Computed values

[PBEsol on HSE06 geometries] zinc oxide (ZnO), O-site C (C_O), charge +1, spin 3/2, about C3v symmetry, nucleus: Zn with 4 O at 1.97 Å, 3.24 Å from the atom with the most spin (remark: this charge is never the stable one; the isotropic part lacks core polarization): ⁶⁷Zn Fermi contact parameter a = -1.76 MHz, ⁶⁷Zn dipolar hyperfine coupling T (A∥ = a_iso + 2T) = 0.10 MHz